evGW@r²SCAN run on RbCl3 [#166], cell parameters taken from KCl3 finished: theoretical smallest direct gap = 7.399 eV
hybrid DFT (HSE06) run on Ag2ZnSiSSe3 [#8], -2.4% biaxial strain parallel to (001) finished: theoretical smallest direct gap = 2.005 eV